Computed values

Calculations on Pd5ZnSe (No. 123) with DFT (PBEsol) yield a resistivity at 300 K of a square wire 8 nm wide of 45.2 μΩ cm.
With r2SCAN+rVV10, we obtain for LiBeSb (R3m) a net moment of 0.00 μB per atom.
With DFT (r2SCAN), we obtain for NiPt3S4 (No. 65) an energy of formation of -0.52 eV per atom.
With DFT (PBEsol), we obtain for Mg2Ru2Al (No. 139) (wavelength: 633, thickness: 10) a least plasma energy over polarisations of 3.10 eV, a ratio of the second-greatest to the greatest of the three principal plasma energies of 1 and a mean ε2 of the transitions between bands from 800 to 2500 nm of 26.6.